First-principles data

With r²SCAN+rVV10, we obtain for Ag2NpI8 in C2/m a mean atomic volume of 41.5 Å3/atom. With r²SCAN, we obtain for GaRhNiSc in F$\bar{4}$3m, no. 216 a mean atomic volume of 14.3 Å3/atom.